Computed values

- orthorhombic Na5FeCl8 (Cmmm): HSE maximum absolute site-projected moment within Fe spheres 4.13 μ_B, maximum absolute site-projected moment within Cl spheres 0.10 μ_B
- orthorhombic Sr2Fe2F10·H2O (Cmce): r2SCAN+U separation of the two highest valence bands in the VBM spin channel 0.00 eV